Calculated properties

[r2SCAN] Au2PdTi in Pmmn: E_f = -0.49 eV per atom
[SOGGA] γ′-trinickel aluminide, biaxial ε_∥ = +2.4%, (110) plane (remark: without LO-TO splitting): highest Γ-point phonon frequency = 351 cm^-1
[PET-OMAD-S (machine-learned potential)] La2O2Te in I4/mmm: C44 = 16.00 GPa, ν_VRH = 0.281, polycrystalline P-wave velocity = 4.044 km s⁻¹, polycrystalline transverse sound velocity = 2.231 km s⁻¹, θ_D from elastic constants = 267.3 K
[SCAN+rVV10] TiHfO in P3m1: volume = 13.5 Å^3/atom
[PBEsol] AlB4N5 in Imm2, biaxial ε_∥ = +1%, (001) plane: volume = 6.8 Å^3/atom
[SCAN+rVV10] BaYPt2 in Amm2: average DOS within approximately ±0.2 eV of the Fermi level = 0.446 states/eV per atom, ⟨v_F⟩ = 4.941 10⁵ m/s
[EV93] CsFrBr2Cl2 in P-1 (remark: doubtful): hole conductivity effective mass (directional harmonic mean) = 1.389 mₑ
[PBEsol] ZnHgMg2Te2S2 in Fmm2 (remark: doubtful): hole conductivity effective mass (directional harmonic mean) = 0.274 mₑ
[r2SCAN] ordered Sc0.5Ga0.5N in P3m1, -4.5% strain applied along the [1-100] axis: average strain perpendicular to the loading direction = 1.536 %
[PET-MAD-S 1.6 (machine-learned potential)] scandium monogermanide in Cmcm, biaxial ε_∥ = -0.8%, (001) plane (remark: without LO-TO splitting): highest Γ-point phonon frequency = 263 cm^-1
[PBEsol] Bi2CdK4 in R-3m: electron effective mass m* = 0.17 mₑ
[SG4] Cu4Zn2Si2Se5S3 in P1, +6.75% shear strain between [001] and [100]: calculated band-gap energy = 0.85 eV